First-principles data

crystal  space group  system  theory  result
MoFePtNi  I-4m2  (100) surface, 7.2 Å film  GGA-PBEsol  net magnetic moment μ 0.5 μ_B/atom
zirconium gallium carbide Zr$_{3}$GaC  Cmcm, #63  -  r2SCAN+D3(BJ)-ATM  average volume per atom 18 Å³/atom
Zr-Co-Ga compound ZrCoGa$_{2}$  Cmcm, #63  (010) facet, d$_{slab}$ = 9.4 Å  GAM  near-Fermi-level density of states (DOS, window half-width ≈ 0.2 eV) 0.777 states/eV per atom
scandium chromium carbide Sc$_{2}$CrC$_{2}$  C2/m, #12  (001) facet, d$_{slab}$ = 16.5 Å  MACE-MPA-0 (machine-learned potential)  γ$_{surf}$ 2.1 J/m²
magnesium iridium aluminum boride Mg$_{2}$Ir$_{5}$AlB$_{2}$  P4/mbm, #127  substitutional Pt impurity at the Ir site (4-fold site), on 1 of 20 sublattice sites  r2SCAN meta-GGA  a 9.392 Å; c lattice constant 2.924 Å; mean distance between the dopant and its 4 nearest neighbours 2.278 Å; volume change per atom 0.237 %
Sc4TiN5  I4/mmm  (110) surface, 8.8 Å film  GGA-PBEsol  near-Fermi-level density of states (DOS, window half-width ≈ 0.2 eV) 0.153 states/eV per atom
Y-Pt-Ga compound YPt$_{2}$Ga  -  (10$\bar{1}$0)-oriented film, slab thickness of about 11 Å, indexed in the ordered cell, Pt atoms nearest the surface replaced with Ni  WC  work function Φ 3.0 eV
Zr-Ru-Ga compound Zr$_{3}$Ru$_{4}$Ga  C2/m, #12  -  r2SCAN+rVV10  calculated band gap E$_{g}$ 0.0 eV